Computed values

According to DFT (PBEsol), V3MoO6 (R3) has a formation energy of -2.23 eV per atom. According to r2SCAN+D3(BJ), a nanosheet of CdI2-type tin(IV) selenide (number of layers: 1) (remark: doubtful: it includes the strain energy of another functional's geometry) has a formation energy of -0.38 eV per atom. At the DFT (PBEsol) level, tetragonal Pb₄TeSSe₂ (I4/mmm, no. 139) shows a formation energy of -0.47 eV per atom. At the DFT (PBE) level, a sheet of SnGeSb4Te2Se6 (remark: doubtful: it includes the strain energy of another functional's geometry) shows a formation energy of -0.21 eV per atom. According to rev-vdW-DF2, monoclinic Bi₃SbS₂Te₄ (Cm, no. 8) has a formation energy of -0.27 eV per atom. According to r2SCAN+rVV10, cubic InLa₃ (Fm3̄m, no. 225) (remark: doubtful: it includes the strain energy of another functional's geometry) has a formation energy of -0.22 eV per atom. According to DFT (r2SCAN), cubic Co₂W (Fd3̄m, no. 227) (remark: doubtful) has a formation energy of 0.08 eV per atom. According to optB88-vdW, a nanosheet of trigonal IrAsI (P3m1, no. 156) (number of layers: 1) has a formation energy of 0.06 eV per atom. At the MACE-MPA-0 (machine-learned potential) level, rocksalt hafnium monocarbide (Fm3̄m, no. 225) shows a formation energy of -1.03 eV per atom. When it is measured, the formation enthalpy is -209.6 kJ/mol. At the DFT (PBE) level, hexagonal Li₉Si₄ (P6₃/mmc, no. 194) shows a formation energy of -0.25 eV per atom. According to PBE+D2, tetragonal Cr₂Ag₆O₈BrCl (P4mm, no. 99) (remark: doubtful: it includes the strain energy of another functional's geometry) has a formation energy of -0.93 eV per atom. According to PW91, vacancy-ordered double perovskite cesium hexaiodotellurate (remark: doubtful: it includes the strain energy of another functional's geometry) has a formation energy of -0.98 eV per atom. At the DFT (PBE) level, orthorhombic MoWTa (Fmm2, no. 42) (remark: doubtful: it includes the strain energy of another functional's geometry) shows a formation energy of -0.07 eV per atom. At the DFT (PBEsol) level, tetragonal samarium oxychloride (P4/nmm, no. 129) shows a formation energy of -2.87 eV per atom. In experiments on SmOCl (P4/nmm), the formation enthalpy is -1000.4 kJ/mol, or -3.4562 eV/atom (tetragonal, 298 K). At the DFT (PBEsol) level, orthorhombic Tl₄SeS₃ (Fmm2, no. 42) shows a formation energy of -0.23 eV per atom. At the DFT-LDA level, B3 zinc(II) oxide (remark: doubtful: it includes the strain energy of another functional's geometry) shows a formation energy of -1.63 eV per atom. In the lab, ZnO (zincite, P63mc) shows a formation enthalpy of -348.3 kJ/mol (298 K). According to PET-OMAD-S (machine-learned potential), monoclinic Sn₄GeCSi₁₀ (Pm, no. 6) has a formation energy of 0.20 eV per atom. According to DFT (r2SCAN), monoclinic AlGaSb₂ (Cm, no. 8) (remark: doubtful: it includes the strain energy of another functional's geometry) has a formation energy of 0.08 eV per atom. At the DFT (r2SCAN) level, Sc2InGaO6 (R3) shows a formation energy of -2.89 eV per atom. According to LAK, FeCo3Ni4B4 (Amm2) (remark: doubtful: it includes the strain energy of another functional's geometry) has a formation energy of -0.12 eV per atom. According to PET-OMat-S+D3(BJ) (machine-learned potential), monoclinic AlGaB₂N₄ (Cm, no. 8) has a formation energy of -0.87 eV per atom. At the SevenNet-l3i5 (machine-learned potential) level, Sn2Ge2CSi7 (Cm) shows a formation energy of 0.24 eV per atom. According to DFT (PBE), zinc-blende SiGe (F-43m) (remark: doubtful: it includes the strain energy of another functional's geometry) has a formation energy of 0.03 eV per atom. According to SevenNet-l3i5+D3(BJ) (machine-learned potential), monoclinic SnSiO₄ (C2, no. 5) has a formation energy of -2.04 eV per atom. According to PET-OMat-S (machine-learned potential), orthorhombic SnGe₅ (Imm2, no. 44) has a formation energy of 0.02 eV per atom. At the SevenNet-0+D3(BJ) (machine-learned potential) level, Sc2GaAlO6 (R3) shows a formation energy of -3.07 eV per atom. According to DFT-LDA, YAl4N5 (Immm) (remark: doubtful: it includes the strain energy of another functional's geometry) has a formation energy of -1.45 eV per atom. At the DFT (PBEsol) level, MnP-type nickel monosilicide (remark: doubtful: it includes the strain energy of another functional's geometry) shows a formation energy of -0.58 eV per atom. When it is measured, the formation enthalpy is -89.6 kJ/mol, or -0.464 eV/atom (298 K). According to PET-OMat-S (machine-learned potential), PtSeTe (P3m1) has a formation energy of -0.40 eV per atom. At the DFT (r2SCAN) level, monoclinic Sn₂Si₄C₅Ge (Cm, no. 8) shows a formation energy of 0.26 eV per atom. At the DFT-LDA level, hexagonal CuSc₃S₃TeSe (P6̄, no. 174) (remark: doubtful: it includes the strain energy of another functional's geometry) shows a formation energy of -1.08 eV per atom. According to DFT (r2SCAN), rhombohedral Cu₄Ag₃Pt (R3m, no. 160) (remark: doubtful: it includes the strain energy of another functional's geometry) has a formation energy of 0.05 eV per atom.